DFT results

According to the study of doping limits (r2SCAN+rVV10, against HSE06's band edges), LiTlMg2Zn4S8 in P-4, No. 81 has a CBM energy minus n-type Fermi-level pinning energy of 0.87 eV, an E_pin(p-type) − E_VBM of 1.05 eV and a lower of the two doping limits, each measured into the gap from its band edge of 0.87 eV.
According to r²SCAN, Ru5Rh7 in P3m1, No. 156 has a modulus of elasticity in shear of 173 GPa and a modulus of elasticity of 435 GPa.
According to r²SCAN, La6Cu7Sb8 in R3, No. 146 has a modulus of elasticity in shear of 37 GPa and a modulus of elasticity of 96 GPa.
According to r²SCAN, ScTi3N2 in P63/mmc, No. 194 has a ρ of 4.64 g cm⁻³, a ΔE vs. competing phases of 86 meV per atom, an E_coh of 5.99 eV/atom and an electronic DOS g(EF) of 0.65 per eV per atom.
At the r²SCAN level, RaMn4FeGe2Sb in P4/mmm, No. 123 shows a bulk elastic modulus of 60 GPa.
According to r2SCAN+rVV10, Sn3SiSe4 in Pmc21, No. 26 has a magnetic moment per atom of 0.00 μ_B/atom.
According to HSE, HgBeF4 in Cmcm, No. 63 has a computed bandgap of 4.59 eV.
According to the study of doping limits (r2SCAN, against HSE06's band edges), Li2BaGeS4 in I-42m, No. 121 has an E_pin(p-type) − E_VBM of 0.17 eV, a CBM energy minus n-type Fermi-level pinning energy of 0.64 eV and a higher of the two doping limits, each measured into the gap from its band edge of 0.64 eV.
At the r²SCAN level, RbTlIn6Ga4O16 in P2/m, No. 10 shows an average volume per atom of 12.6 Å³/atom.
At the r2SCANh level, GaAl4Cr2V5O18 in P-1, No. 2 shows a computed Eg^dir of 1.75 eV and a ΔE vs. competing phases of 28 meV per atom.
At the r²SCAN level, Zn12Sn5Si7N24 in P1, No. 1 shows a ρ of 5.74 g cm⁻³, a ΔE vs. competing phases of 23 meV per atom and an E_coh of 4.36 eV/atom.
According to r²SCAN, NbVO5 in P4/n, No. 85 has a magnetic moment per atom of 0.00 μ_B/atom.